r2SCAN meta-GGA gives TiNb2In2 (R-3m) a Curie temperature of 55 K, a mean field temperature of 70 K, a Curie Weiss temperature of 70 K, a spin wave stiffness of 567 meV Å² and an exchange stiffness of 1.3 pJ/m. r2SCAN meta-GGA gives Rb3AgMn2Br9 (P-3m1) a Curie temperature of 328 K, a mean field temperature of 409 K, a Curie Weiss temperature of 409 K, a magnon bandwidth of 69 meV, a spin wave stiffness of 384 meV Å² and an exchange stiffness of 3.1 pJ/m. r2SCAN meta-GGA predicts that Ti$_3$In (Pm$\bar{3}$m, #221) has a Curie temperature of 435 K, a mean field temperature of 659 K, a Curie Weiss temperature of 659 K, a magnon bandwidth of 414 meV, a spin wave stiffness of 149 meV Å² and an exchange stiffness of 3.7 pJ/m. r2SCAN meta-GGA gives ZrTi$_2$Se$_4$ (C2/m, #12) a Curie temperature of 177 K. r2SCAN meta-GGA predicts that Ba2CaRuO6 (Fm-3m) has a Curie temperature of 85 K, a mean field temperature of 142 K, a Curie Weiss temperature of 142 K and a magnon bandwidth of 69 meV. r2SCAN meta-GGA gives thiospinel Ni$_2$CoS$_4$ (Fd$\bar{3}$m, #227) a Curie temperature of 715 K, a mean field temperature of 801 K and a Curie Weiss temperature of 801 K. r2SCAN meta-GGA gives Ca$_2$ZnFeO$_6$ (R$\bar{3}$, #148) a Curie temperature of 27 K, a mean field temperature of 28 K, a Curie Weiss temperature of 28 K and a magnon bandwidth of 5.3 meV. r2SCAN meta-GGA gives Ag3WBr2Cl6 (C2/m, #12) a Curie temperature of 169 K, a spin wave stiffness of 1080 meV Å² and an exchange stiffness of 1.5 pJ/m. r2SCAN meta-GGA gives Ba$_2$MnScO$_6$ (Fm$\bar{3}$m, #225) a Curie temperature of 65 K, a mean field temperature of 69 K, a Curie Weiss temperature of 69 K and a magnon bandwidth of 10 meV. r2SCAN meta-GGA gives Cs$_2$KCdF$_6$ (Fm$\bar{3}$m, #225) a Curie temperature of 55 K, a spin wave stiffness of 486 meV Å² and an exchange stiffness of 0.97 pJ/m.